Computed values

According to PBEsol, Pt3Cd3Ga2 (Pmm2) (at 16 GPa) has a volume of 15.1 Å³ per atom.

At the optB88-vdW level, ZrTiSi2 (Pmmn, orthorhombic) shows a volume of 16.9 Å³ per atom.

According to PBE0@PBE, BaPbSr2Hf4O12 (I4/mmm, tetragonal) (under 10 GPa pressure) has a theoretical band gap of 5.83 eV.

According to WC, copper (Fm-3m, cubic) (biaxially strained by +3% in the (110) plane, cell otherwise fixed) has a density of states within about 0.2 eV of the Fermi level of 0.316 states/eV per atom and a mean Fermi velocity of 10.71 10⁵ m/s.

According to LDA, KYCdN2 (P-4m2, tetragonal) has a theoretical band gap of 0.20 eV.

At the r²SCAN level, W3Cu (Cmmm) (at 4.5 GPa) shows a lattice constant a of 3.212 Å, a lattice constant b of 4.289 Å, a lattice constant c of 8.564 Å, a density of 17.31 g/cm³, a mean distance to the nearest neighbour of 2.621 Å and a mean distance from the Cu site to its 14 nearest neighbours of 2.815 Å.

At the LDA level, SnGeSSe (R3m, rhombohedral) shows a bulk modulus of 52 GPa.

At the PBE level, CaTi2O4 (Cmcm, orthorhombic) (uniaxial strain ε = -1.6% along [010]) shows a density of states within about 0.4 eV of the Fermi level of 0.412 states/eV per atom, an energy relative to the unstrained cell of 1.876 meV/atom and a uniaxial stress, positive in tension of -3.352 GPa.

According to PBE, In2Al2AsPSb2 (Pmm2, orthorhombic) (uniaxial strain ε = -4.5% along [100]) has a longest distance from In to its first shell of neighbours of 2.795 Å and a mean transverse strain of 1.324 %.

At the PBE+U level, NaMnTiO4 (Pnma, orthorhombic) shows a formation energy of -2.65 eV per atom.

According to rev-vdW-DF2, Ge4Bi3SbTe10 (Pm, monoclinic) has a volume of 33.9 Å³ per atom.

At the RPBE+D3 level, In8Se5S3 (P3m1) (remark: doubtful: it includes the strain energy of another functional's geometry) shows a formation energy of -0.58 eV per atom.

According to PET-MAD-S 1.6 (machine-learned potential), TaNb2P3 (Immm, orthorhombic) has a lowest optical phonon at the zone centre (negative if imaginary) of -125.9 cm⁻¹.

According to PBEsol, K2TeOF4 (Cmcm, orthorhombic) has a mean electron effective mass of 1.39 electron masses.

According to PW91, LiAgP2S6 (C2, monoclinic) (biaxially strained by -1% in the (010) plane) (remark: doubtful) has a hole mass (harmonic mean over directions) of 0.957 m_e.

According to MACE-MPA-0 (machine-learned potential), ZrMn4Al8 (I4/mmm, tetragonal) has a shear modulus (Hill average) of 73.33 GPa, a Young's modulus (Hill average) of 178.0 GPa, an elastic constant C11 of 253.9 GPa, an elastic constant C12 of 39.12 GPa, an elastic constant C13 of 44.36 GPa and an elastic constant C33 of 178.7 GPa.